{"formula": "IrRhGe4", "sg": "I41/amd", "case": "(100) surface, 8.3 Å film", "xc": "HSE06", "work function [eV]": 4.68}
{"formula": "Ca1 Ga2 La1 Pd4", "case": "(112̄0) thin film, thickness t ≈ 9 Å", "xc": "PBEsol", "work function [eV]": 3.68}
{"formula": "Nb1 Te3", "sg": "Cmcm", "case": "isolated sheet, 1L nanosheet", "xc": "LDA", "work function [eV]": 5.08}
{"formula": "Ba6 Ir1 Pt1", "sg": "R3̄", "case": "(101̄0)-oriented surface, t_film = 11.0 Å", "xc": "PBEsol", "work function [eV]": 2.38}
{"formula": "Zr3Ti2Ag", "sg": "P4/mmm", "case": "(110) surface, 4.3 Å film", "xc": "HSE06", "work function [eV]": 3.88}
{"formula": "B1 Pt2", "sg": "P6₃/mmc", "case": "(101̄1)-oriented surface, t_film = 4.9 Å", "xc": "r2SCAN", "work function [eV]": 5.55}
{"formula": "Se1 Ta2", "sg": "P4/nmm", "case": "isolated sheet, 2 ML", "xc": "HSE06+D3(BJ)", "work function [eV]": 3.60}
{"formula": "MnNb2S6", "case": "neutral S vacancy (site 1 of 3) in a sheet, 27-atom cell", "xc": "sX-LDA", "remark": "not the ground state; doubtful: this k-mesh is coarse for a metal", "work function [eV]": 5.72}
{"formula": "Hf6CN5", "sg": "Cmmm", "case": "(010) surface, 13.6 Å film", "xc": "WC", "work function [eV]": 2.12}
{"formula": "Au2 Bi1 Y2", "sg": "P4/mbm", "case": "(100)-oriented surface, t_film = 11.8 Å", "xc": "r2SCAN+rVV10", "work function [eV]": 3.67}
{"formula": "Au2 Cu1", "sg": "I4/mmm", "case": "(001)-oriented surface, t_film = 22.9 Å", "xc": "r2SCAN", "work function [eV]": 4.94}
{"formula": "Ag2 Pt3", "sg": "I4/mmm", "case": "(110)-oriented surface, t_film = 3.9 Å", "xc": "HISS", "work function [eV]": 5.25}